Calculated properties

amorphous InGa3Zn2O8 capped with amorphous Al2O3, Al atom (bonded to 4 O at 1.73 to 1.86 Å; 1.9 Å from the defect's centre; 0.2 Å into the amorphous InGa3Zn2O8 from the interface) at N on O's site with added H (charge +4; spin moment 2 μB; 0.4 Å into the amorphous InGa3Zn2O8 from the interface) in a stack | PBEsol ΔSCF on HSE06 geometries (remark: atoms' shifts narrowly missed their lab check; one small model of the interface; the mean of any spin-split line; includes a wider rearrangement of the stack; an unsure alignment; the frozen core made Al's shifts 12% off in test molecules; includes this model's interface dipole) | core-level Al 2p binding-energy shift (relative to the mean line inside the amorphous Al2O3 without the defect) 0.19 eV
HfZrO4 in Pc, Al on Hf's site next to Ti on Hf's site, polar orthorhombic phase, Hf and Zr in alternate (001) planes, charge -1, atom: Al with 6 O at 1.89 to 2.15 Å, part of the defect | r2SCAN ΔSCF (remark: such values missed their lab check, which had only other elements) | core-level Al 2p binding-energy shift (relative to Al on Hf's site at charge -1) -0.12 eV | initial-state part of the Al 2p shift (relative to Al on Hf's site at charge -1) -0.13 eV | final-state (screening) part of the Al 2p shift (relative to Al on Hf's site at charge -1) 0.01 eV
amorphous InGaZnO4 capped with amorphous Al2O3, Al atom (bonded to 5 O at 1.75 to 2.06 Å; 2.1 Å from the defect's centre; 5.1 Å into the amorphous Al2O3 from the interface) at an O vacancy (charge +2; 4.3 Å into the amorphous Al2O3 from the interface) in a stack | r2SCAN ΔSCF on HSE06 geometries (remark: atoms' shifts narrowly missed their lab check; one small model of the interface; includes a wider rearrangement of the stack; the frozen core made Al's shifts 12% off in test molecules) | core-level Al 2p binding-energy shift (relative to the mean line inside the amorphous Al2O3 without the defect) 0.56 eV
Al2O3 on the As-terminated In0.5Ga0.5As(001) surface, Al atom (bonded to 3 O at 1.82 to 1.90 Å and 2 Al at 2.66 to 2.83 Å; 1.2 Å from the defect's centre; 3.7 Å into the amorphous Al2O3 from the interface) at an O vacancy (charge 0; 2.8 Å into the amorphous Al2O3 from the interface) in a stack | HSE06 ΔSCF (remark: atoms' shifts narrowly missed their lab check; one small model of the interface; the alloy is an ordered stand-in; the frozen core made Al's shifts 12% off in test molecules; not converged with the cell's size) | core-level Al 2p binding-energy shift (relative to the same atom without the defect) -1.16 eV
amorphous InGaZn4O7 capped with amorphous Al2O3, Al atom (bonded to 4 O at 1.70 to 1.94 Å; 3.1 Å from the defect's centre; 0.3 Å into the amorphous InGaZn4O7 from the interface) at an O vacancy (charge +2; 1.0 Å into the amorphous InGaZn4O7 from the interface) in a stack | PBEsol ΔSCF on HSE06 geometries (remark: atoms' shifts narrowly missed their lab check; one small model of the interface; includes a wider rearrangement of the stack; the frozen core made Al's shifts 12% off in test molecules; includes this model's interface dipole) | core-level Al 2p binding-energy shift (relative to the mean line inside the amorphous Al2O3 without the defect) 0.21 eV | initial-state part of the Al 2p shift (relative to the mean line inside the amorphous Al2O3 without the defect) 0.43 eV | final-state (screening) part of the Al 2p shift (relative to the mean line inside the amorphous Al2O3 without the defect) -0.22 eV
A-type lanthanum(III) oxide, Sr_{La}-Al_{La}, charge -1, atom: Al with 4 O at 1.79 to 1.81 Å, part of the defect | r2SCAN ΔSCF (remark: such values missed their lab check, which had only other elements) | core-level Al 2p binding-energy shift (relative to Al on La's site at charge 0) -0.16 eV | initial-state part of the Al 2p shift (relative to Al on La's site at charge 0) -0.16 eV | final-state (screening) part of the Al 2p shift (relative to Al on La's site at charge 0) 0.00 eV
In2O3(001) (bixbyite, Ia-3) with an amorphous Al2O3 overlayer, Al atom (bonded to 5 O at 1.74 to 2.03 Å; 3.8 Å from the defect's centre; 1.4 Å into the amorphous Al2O3 from the interface) at an O vacancy with 2 N in place of 2 O beside it (charge +4; 0.9 Å into the amorphous Al2O3 from the interface) in a stack | PBEsol ΔSCF on HSE06 geometries (remark: atoms' shifts narrowly missed their lab check; one small model of the interface; includes a wider rearrangement of the stack; atoms move off their sites; the frozen core made Al's shifts 12% off in test molecules) | core-level Al 2p binding-energy shift (relative to the mean line inside the amorphous Al2O3 without the defect) 0.09 eV | initial-state part of the Al 2p shift (relative to the mean line inside the amorphous Al2O3 without the defect) 0.22 eV | final-state (screening) part of the Al 2p shift (relative to the mean line inside the amorphous Al2O3 without the defect) -0.13 eV
orthorhombic Hf0.5Zr0.5O2(100) on amorphous Al2O3, Al atom (bonded to 5 O at 1.80 to 1.90 Å; 2.3 Å from the defect's centre; 0.8 Å into the amorphous Al2O3 from the interface) at an O vacancy (charge 0; at the interface) in a stack | r2SCAN ΔSCF on HSE06 geometries (remark: atoms' shifts narrowly missed their lab check; one small model of the interface; the alloy is an ordered stand-in; the frozen core made Al's shifts 12% off in test molecules) | core-level Al 2p binding-energy shift (relative to the mean line inside the amorphous Al2O3 without the defect) -0.66 eV
Si3N4/Al0.25Ga0.75N (polar faces), Al atom (bonded to 4 N at 1.87 to 1.93 Å; 2.0 Å from the defect's centre; 3.1 Å into the Al0.25Ga0.75N from the interface at the N face (000-1) of Al0.25Ga0.75N) at interstitial H (charge +1; 5.1 Å into the Al0.25Ga0.75N from the interface at the N face (000-1) of Al0.25Ga0.75N) in a stack | HSE06 ΔSCF (remark: atoms' shifts narrowly missed their lab check; one small model of the interface; the frozen core made Al's shifts 12% off in test molecules) | core-level Al 2p binding-energy shift (relative to the same atom without the defect) 0.44 eV
amorphous Al2O3 capped with amorphous HfO2, Al atom (bonded to 3 O at 1.78 to 1.83 Å and 1 Al at 2.66 Å; 1.5 Å from the defect's centre; 4.7 Å into the amorphous Al2O3 from the interface) at an O vacancy (charge 0; 5.1 Å into the amorphous Al2O3 from the interface) in a stack | HSE06 ΔSCF (remark: atoms' shifts narrowly missed their lab check; one small model of the interface; the frozen core made Al's shifts 12% off in test molecules) | core-level Al 2p binding-energy shift (relative to the mean line inside the amorphous Al2O3 without the defect) -1.09 eV